First-principles data

| Compound | Symmetry | Functional | Remark | Energy of mixing from Ta3NbO10 and V3NbO10 in the Amm2 structure [meV/atom] |
|---|---|---|---|---|
| ordered Ta0.5Nb0.5VO5 | Amm2 | RPBE | doubtful: it includes the strain energy of another functional's geometry | 16.63 |
| Ta2VNbO10 | Amm2 | HSE06 hybrid DFT | doubtful: it includes the strain energy of another functional's geometry | 21.96 |